formula  symmetry  case  theory  result
ZnTh2N2  I4/mmm, #139  -  r2SCAN  shear elastic modulus 31 GPa; tensile modulus 82 GPa
Sr3SbBr3  Pmma, #51  (0 0 1) facet  r2SCAN  E_vac − E_VBM 3.5 eV
Rb6V2O7(O2)  P21  -  r2SCAN  net spin moment 0.0 μB per atom
BeSnF6  R-3, #148  -  DD-r2SCANH with spin-orbit coupling  calculated E_gap 11.1 eV
D03 Cu3Al  -  dilute Cd impurity  r2SCAN  Al-site substitutional solution enthalpy of Cd 0.57 eV; solution energy of Cd on the Al site at saturation 0.57 eV; Cd_Al defect relaxation volume ΔV_rel 6.0 Å³
Zr6Cu17Al7  Fm-3m  -  r2SCAN  crystallographic density Dx 7.01 g/cm^3; formation energy with respect to competing phases 24 meV per atom; cohesive energy 4.54 eV/atom; density of states at the Fermi level 0.59 per eV per atom
Ni12Pd4B  Cmcm, #63  -  r2SCAN  crystallographic density Dx 9.74 g/cm^3; formation energy with respect to competing phases 74 meV per atom; cohesive energy 4.61 eV/atom; density of states at the Fermi level 0.69 per eV per atom
SrPdS2  I41/amd, #141  -  r2SCAN+rVV10  crystallographic density Dx 5.11 g/cm^3; formation energy with respect to competing phases 98 meV per atom; cohesive energy 4.50 eV/atom